DFT results

Compound & System & Method & Remark & Solute energy at the most stable free-surface site on either side of the fracture, relative to substitutional solution in bulk W (negative = segregates) [eV] \\
\hline
F at the Σ5 (210)[001] symmetric tilt grain boundary in bcc W & one solute atom per 0.90 nm² & r2SCAN meta-GGA & not checked against measurements & -7.31 \\